Compound; Symmetry; System; Theory; Remark; Result
TiGeO₄; Cmmm, No. 65; -; r2SCAN; -; "hole effective mass along b 1.4 m0; a-axis hole mass mh,a 1.6 m0; c-axis hole effective mass 2.4 m0"
Ag₂SeO₄ (silver selenate); Fddd, No. 70; -; r2SCAN; -; "average Bader volume of Ag 19.0 Å^3; average Bader volume of Se 8.3 Å^3; average Bader volume of O 14.2 Å^3"
AgYF₄; P4/mmm, No. 123; -; r2SCAN; -; "avg. Bader charge (Ag) 0.81 e; avg. Bader charge (Y) 2.42 e; avg. Bader charge (F) -0.81 e"
MoV₃Ta₂; R3̄m, No. 166; -; r2SCAN; -; "average Bader volume of Ta 17.5 Å^3; average Bader volume of V 12.6 Å^3; average Bader volume of Mo 19.9 Å^3"
CeLaTl₂S₄; P2/m, No. 10; -; r2SCAN+rVV10; -; μ_0M_s 0.051 T
Co2Rh9Pt; P4/mmm; -; r2SCAN; -; total magnetic moment per atom 0.0 μB/atom
Co₂La₂Ge; C2/c, No. 15; -; r2SCAN; With all its spins parallel, the crystal lies 4.2 meV per spin above this order in r2SCAN, which is far less than in the model. So its spins don't follow the model, and none of these values can be relied on; avg. spin mag. moment per Co (own + induced) 0.80 Bohr magnetons
PdCuBi₂O₆; P2₁/c, No. 14; -; r2SCAN+U; -; formation energy from the elements -1.0 eV atom⁻¹
C₁₀H₁₃NO₄; P1̄, No. 2; -; r2SCAN+rVV10; -; "effective mass of holes at 8° to the b-axis 13 m0; hole effective mass at 4° from the normal to the ab plane 26 m0"
PuWN3; R3c; -; HSE06; -; calculated energy gap 0.9 eV
Ti₅Si₂As; I4/mcm, No. 140; -; r2SCAN; -; "Ti 3d PDOS per atom integrated over occupied states 3.0; mean energy of the filled titanium 3d states measured from the Fermi level -1.42 eV; Si 3p PDOS per atom integrated over occupied states 3.1; mean energy of the filled silicon 3p states measured from the Fermi level -3.19 eV; As 4s PDOS per atom integrated over occupied states 1.5; mean energy of the filled arsenic 4s states measured from the Fermi level -11.84 eV"
Ba2Cd2P3; C2/m; -; r2SCAN+rVV10; -; energy offset between the first and second valence bands 0.48 eV
Sc₄Mg₃S₈; C2/m, No. 12; -; r2SCAN; -; formation energy from the elements -1.9 eV atom⁻¹
InRh₄Ti₃; R3̄m, No. 166; -; r2SCAN; metallic, and in good metals electrons carry most of the heat; "B/G ratio 4.65; longitudinal sound velocity vL 5.03 km s⁻¹; shear-wave speed cs 2.05 km s⁻¹; mean acoustic wave velocity 2.33 km s⁻¹; characteristic Debye temperature Θ 278 K; minimal lattice thermal conductivity (k_min) 0.82 W m⁻¹ K⁻¹"
Sn₂In₃PtY₃; P6̄2m, No. 189; 119Sn Mössbauer spectrum; r2SCAN; -; "Sn Mössbauer isomer shift with respect to CaSnO₃ or SnO₂ 1.83 mm/s; quadrupolar splitting for Sn 1.36 mm/s; principal EFG component Vzz at the Sn site -16.3 ×10²¹ V/m²; (Vxx − Vyy)/Vzz at the Sn site 0.00"
Zn₂Fe₆C; P4/mmm, No. 123; -; r2SCAN; -; "Fe-3d N(EF) per eV per Fe atom 0.70; Zn-3d N(EF) per eV per Zn atom 0.015; C-2p N(EF) per eV per C atom 0.29"